DFT results

compound & space group & case & expt. & method & result \\
\hline
AsS$_6$Sb$_3$ & Pmc2$_1$ & - & - & r2SCAN+rVV10 & volumetric mass density 4.38 g/cm^3; formation energy with respect to competing phases 20 meV atom⁻¹; E$_{coh}$ per atom 3.25 eV/atom \\
indium(I) oxide & P6$_3$mc & NM calculation & In2O (phase not stated): density 6.99 g/cm³ & r2SCAN+rVV10 & volumetric mass density 7.02 g/cm^3; E$_{coh}$ per atom 3.48 eV/atom; N(E$_F$) 0.126 per eV per atom \\